Calculated properties

## CuBeAlSiPN₅(150) (space group C222₁, orthorhombic)
r²SCAN results
surface energy: 2.38 J/m²

## ordered GaTe₀.₅Se₀.₅(112̄0) (space group R3m, rhombohedral)
r²SCAN+rVV10 results
surface energy: 0.68 J/m²

## Mg₁₁BeSi₁₂SbAs₂₃(100) (space group P1, triclinic)
r²SCAN results
surface energy: 0.84 J/m²

## Cu₃PTe₄(213) (space group I4̄2m, tetragonal)
r²SCAN+rVV10 results
surface energy: 0.49 J/m²